Crystal	Space group	Case	Method	Remark	Result
titanium silicide Ti₂Si	I4/mcm	(201) surface plane	r2SCAN meta-GGA	-	surface energy γ 2.49 J/m2
scandium zirconium nitride Sc₂ZrN₃	Immm	wavelength: 633, thickness: 10	DFT (PBEsol)	-	minimum plasma energy over polarizations 5.52 eV; ratio of the second-largest to the largest principal plasma energy 0.99; width of the transparency window above the lowest plasmon 0.36 eV; R(633 nm) 3 %; −ε_1/ε_2 at 633 nm 0.00; CIELAB L* 43
Ba3GeO4	Pmn21	-	r²SCANh	-	magnetic moment per atom 0.00 μB per atom
zirconium tantalum carbide Zr₂TaC₃	C2/m	-	r²SCAN with the coupling to phonons	-	electronic specific heat coefficient γ calculated with r2SCAN 4.74 mJ/(mol K²)
cesium silver telluride CsAgTe₃	C2/c	(111̄) surface plane	r²SCAN+rVV10	-	surface energy γ 0.29 J/m2
Cu2ZnSiSeS3	Cm	temperature: 300, mass of: Zn, mass: 200.6	Boltzmann equation in r²SCAN, with Zn's mass set to 200.6	-	orientation-averaged phonon thermal conductivity at 300 K from the Boltzmann transport equation using r²SCAN and a modified mass for one element 5.67 W/m-K; phonon thermal conductivity κ_ph in the highest-κ direction at 300 K, from the Boltzmann equation with r2SCAN and a modified mass for one element 6.30 W/m-K; lowest directional κ_L at 300 K (r2SCAN, phonon BTE, mass of one element altered) 4.84 W/m-K; r2SCAN-BTE phonon thermal conductivity anisotropy factor (highest/lowest direction) at 300 K after changing the atomic mass of one element 1.30; isotopically pure average lattice thermal conductivity at 300 K (r2SCAN, BTE, one element's mass changed) 5.91 W/m-K; mean phonon Γ/ω at 300 K (r2SCAN BTE, atomic mass of one species altered) 2.38 %
rubidium barium niobium oxide Rb₂BaNb₂O₇	C2/m	(001) surface plane	r2SCAN meta-GGA	-	ionization potential 3.66 eV
Zr₃GeO₈	I4̄2m	-	HSE06 hybrid DFT	-	theoretical min. direct gap 5.95 eV; theoretical E_gap with SO coupling 5.73 eV
Sr2Mn2O5	Pbam	-	Boltzmann equation in r²SCAN+U	without scattering by spins	κ_L,max/κ_L,min at 300 K from the r²SCAN+U phonon BTE 1.54; κ_lat along the lowest-conductivity axis (T = 300 K, BTE, r²SCAN+U) 4.15 W/m-K; κ_l,avg at T = 300 K from r²SCAN+U 5.01 W/m-K
Bi₂GeTe₄	R3̄m	-	HSE06 with spin-orbit coupling	-	reciprocal-space spacing of the Weyl points (WPs) closest to the Fermi level with the HSE06 hybrid functional 0.00 Å⁻¹; log10 of the conduction electron concentration in cm⁻³ at 300 K (HSE06) 17.8
Ga2SbAs	I-42d	-	HSE06+D3, of the electrons alone, at long wavelengths	-	linear birefringence 0.002; refr. index 3.468
LiAg3O2	Ibam	-	r2SCAN meta-GGA	-	E_form -0.67 eV atom⁻¹
intermetallic Pt₂ZrSn	Fm3̄m	-	Meep, on r²SCAN	-	wire-grid polarizer extinction ratio at 365 nm 32.2 dB; WGP transmission T (λ = 365 nm) 64 %
Ba4LaO5	I4/m	-	r2SCAN meta-GGA	-	atomic volume 20.3 Å³/atom
Zn2Si2AsP3	C2	temperature: 600, bands: hse06, carriers: holes, doping: 19	r²SCAN's bands fitted to HSE06's (without spin-orbit coupling)	-	HSE06 energy gap E_g of the underlying band structure 1.90 eV
intermetallic Ag₈Al	I4/mmm	-	r2SCAN meta-GGA	-	ρ_ph(300 K) along the best-conducting direction (r2SCAN, SOC-corrected where applicable) 4.08 μΩ·cm